First-principles data

Compound, Space group, Case, Functional, κL along a [W/m·K], Lattice thermal conductivity along the b axis [W/m·K], κL along c [W/m·K]
Li4Sr3Ge2N6, C2/m, at 300 K, r2SCAN, 2.8, 2.1, 2.6